Calculated properties

## SrLaTeSe [R3m, rhombohedral], (11-20) surface plane, 8.8 Å slab
DFT-r2SCAN results
density of states N(E) averaged over approximately EF ± 0.2 eV: 0.556 states/eV per atom

## Hf2Co4Ga3 [C2/m, monoclinic]
DFT-HSE06 results
density of states N(E) averaged over approximately EF ± 0.2 eV: 0.184 states/eV per atom
spin polarization ratio near the Fermi energy: 21.33 %
largest local magnetic moment (spin contribution): 1.609 Bohr magnetons

## Y3IrAu2In3 [P-62m, hexagonal], (10-10) surface plane, 19.8 Å slab
DFT-PBEsol results
density of states N(E) averaged over approximately EF ± 0.2 eV: 0.753 states/eV per atom

## Ba2Sr6Au [Fm-3m, cubic], (111) surface plane, 14.1 Å slab
r2SCAN+SOC results
remark: doubtful
density of states N(E) averaged over approximately EF ± 0.2 eV: 1.258 states/eV per atom

## RhAuGa3 [C2/m, monoclinic], (110) surface plane, 4.4 Å slab
DFT-r2SCAN results
density of states N(E) averaged over approximately EF ± 0.2 eV: 0.358 states/eV per atom

## SrCu2AsSb [P4/nmm, tetragonal]
DFT-r2SCAN results
density of states N(E) averaged over approximately EF ± 0.2 eV: 0.369 states/eV per atom

## YNi4Ga2Al [R-3m, rhombohedral], (11-20) surface plane, 10.0 Å slab
HISS results
density of states N(E) averaged over approximately EF ± 0.2 eV: 0.378 states/eV per atom

## WPt5Cu4 [P4/mmm, tetragonal]
DFT-PBEsol results
density of states N(E) averaged over approximately EF ± 0.2 eV: 0.762 states/eV per atom
Hill-averaged shear modulus GH: 90.11 GPa
Hill Young's modulus EH: 240.0 GPa
elastic stiffness constant C11: 390.6 GPa
elastic stiffness constant C12: 144.9 GPa
elastic stiffness constant C13: 202.3 GPa

## MgSnP, slab model of the (100) surface, thickness ≈ 9 Å, indices referred to the ordered cell, Cd substituted for the outermost Mg
DFT-PBEsol results
remark: doubtful
density of states N(E) averaged over approximately EF ± 0.2 eV: 0.292 states/eV per atom

## HfTi2C2N [I4mm, tetragonal]
MS-PBEl results
density of states N(E) averaged over approximately EF ± 0.2 eV: 0.240 states/eV per atom

## Sc3Rh4Cu [R-3m], (10-10) surface, 5.1 Å film
DFT-HSE06 results
density of states N(E) averaged over approximately EF ± 0.2 eV: 0.316 states/eV per atom

## Pt6Ni5Si [Cmmm], (010) surface, 17.3 Å film
DFT-r2SCAN results
remark: doubtful
density of states N(E) averaged over approximately EF ± 0.2 eV: 0.945 states/eV per atom
spin polarization ratio near the Fermi energy: -63.87 %